Simulation summary

According to PBEsol ΔSCF on r²SCAN+rVV10 geometries, an O atom (in a molecule with no bond to the surface; bonded to C and Si; one of 2 alike) of intact adsorbed (3-aminopropyl)triethoxysilane on hydroxylated α-cristobalite SiO2(101) (single silanols, 4.9 OH/nm²) (surface coverage 0.61 nm⁻²) (remark: its lab check passed, but had no case like this) has a core-level O 1s binding energy (from the vacuum level of the adsorbate-free surface, calibrated to one measured line) of 537.52 eV and a core-level O 1s binding-energy shift (relative to the substrate's own line) of -0.42 eV.